Computed values

Task: estimate the HSE06+D3(BJ) result for an S vacancy near the interface of amorphous HfO2 on one-layer WS2 (1.5 Å into the monolayer WS2 from interface 2, at a site bonded to 3 W) (remark: one site in one model; this method missed its lab check).
Answer: vertical level above valence band of monolayer WS2 (charge 0 to -1) 1.78 eV, relaxation energy after the vertical transition (charge 0 to -1) 0.25 eV, vertical level above valence band of monolayer WS2 (charge -1 to 0) 1.30 eV, relaxation energy after the vertical transition (charge -1 to 0) 0.23 eV and mass-weighted displacement ΔQ between the charge states (0/-1) 5.9 amu^½ Å